Simulation summary

## ilmenite-type NbLiO$_{3}$ (R$\bar{3}$), temperature: 300
Boltzmann equation in the hybrid HSE06 results
average phonon linewidth as a percentage of frequency at 300 K from a BTE calculation at the HSE06 level: 14.77 %

## BiCa$_{2}$F (Cmcm), temperature: 300, grain: 20
Boltzmann equation in the hybrid HSE06 results
average phonon linewidth as a percentage of frequency at 300 K from a BTE calculation at the HSE06 level: 9.53 %

## SnCr$_{2}$SeO$_{8}$ (Cmmm), temperature: 300
Boltzmann equation in the hybrid HSE06 results
average phonon linewidth as a percentage of frequency at 300 K from a BTE calculation at the HSE06 level: 0.80 %
wave-like tunneling fraction of κ$_{L}$ at 300 K from the Boltzmann transport equation with HSE06: 1.00 %

## Hg3CdTe4 (P-43m), temperature: 300
Boltzmann equation in the hybrid HSE06 results
average phonon linewidth as a percentage of frequency at 300 K from a BTE calculation at the HSE06 level: 6.09 %

## GeSe$_{2}$ (R$\bar{3}$m), temperature: 300
Boltzmann equation in the hybrid HSE06+D3 results
average phonon linewidth as a percentage of frequency at 300 K from a BTE calculation at the HSE06 level: 2.69 %
wave-like tunneling fraction of κ$_{L}$ at 300 K from the Boltzmann transport equation with HSE06: 3.58 %

## V$_{3}$ScO$_{9}$ (C2/c)
Boltzmann equation in the hybrid HSE06 results
average phonon linewidth as a percentage of frequency at 300 K from a BTE calculation at the HSE06 level: 15.39 %

## FeBaTeO$_{6}$ (C2), temperature: 300
Boltzmann equation in the hybrid HSE06 results
average phonon linewidth as a percentage of frequency at 300 K from a BTE calculation at the HSE06 level: 1.60 %
wave-like tunneling fraction of κ$_{L}$ at 300 K from the Boltzmann transport equation with HSE06: 3.55 %

## tetradymite (Bi2Te2S) (R-3m), temperature: 300
Boltzmann equation in the hybrid HSE06+D3 results
average phonon linewidth as a percentage of frequency at 300 K from a BTE calculation at the HSE06 level: 2.14 %
wave-like tunneling fraction of κ$_{L}$ at 300 K from the Boltzmann transport equation with HSE06: 4.34 %

## GdKS$_{4}$ (P4/nbm), temperature: 300
Boltzmann equation in the hybrid HSE06 results
average phonon linewidth as a percentage of frequency at 300 K from a BTE calculation at the HSE06 level: 2.16 %
wave-like tunneling fraction of κ$_{L}$ at 300 K from the Boltzmann transport equation with HSE06: 4.63 %

## CoY$_{3}$O$_{6}$ (Cmc2$_{1}$), temperature: 300
Boltzmann equation in the hybrid HSE06 results
average phonon linewidth as a percentage of frequency at 300 K from a BTE calculation at the HSE06 level: 2.63 %
wave-like tunneling fraction of κ$_{L}$ at 300 K from the Boltzmann transport equation with HSE06: 13.16 %

## olivine MgLiAsO$_{4}$, temperature: 300
Boltzmann equation in the hybrid HSE06 results
average phonon linewidth as a percentage of frequency at 300 K from a BTE calculation at the HSE06 level: 9.05 %

## BaNi2(AsO4)2 (R-3), temperature: 300
Boltzmann equation in the hybrid HSE06 results
average phonon linewidth as a percentage of frequency at 300 K from a BTE calculation at the HSE06 level: 3.09 %
wave-like tunneling fraction of κ$_{L}$ at 300 K from the Boltzmann transport equation with HSE06: 13.50 %

## pyrochlore Hf$_{2}$Y$_{2}$O$_{7}$ (Fd$\bar{3}$m), temperature: 300
Boltzmann equation in the hybrid HSE06 results
average phonon linewidth as a percentage of frequency at 300 K from a BTE calculation at the HSE06 level: 25.22 %

## Ni$_{2}$MgF$_{6}$ (P4$_{2}$/mnm), temperature: 300
Boltzmann equation in the hybrid HSE06 results
average phonon linewidth as a percentage of frequency at 300 K from a BTE calculation at the HSE06 level: 1.44 %
wave-like tunneling fraction of κ$_{L}$ at 300 K from the Boltzmann transport equation with HSE06: 4.07 %

## Y$_{3}$SbO$_{7}$ (Cmcm), temperature: 300
Boltzmann equation in the hybrid HSE06 results
average phonon linewidth as a percentage of frequency at 300 K from a BTE calculation at the HSE06 level: 11.16 %

## Ni$_{2}$BaF$_{6}$ (Pnma), temperature: 300, grain: 50
Boltzmann equation in the hybrid HSE06 results
average phonon linewidth as a percentage of frequency at 300 K from a BTE calculation at the HSE06 level: 3.44 %
wave-like tunneling fraction of κ$_{L}$ at 300 K from the Boltzmann transport equation with HSE06: 20.75 %